Calculated properties

According to r²SCAN, CoTi₄W in Cmmm has a calculated band gap of 0.00 eV.